Simulation summary

With PBE+D3(BJ), we obtain for an isolated sheet of 2H-WSSe (1-layer-thick film) (remark: doubtful) a conduction-band effective mass of 0.64 m₀.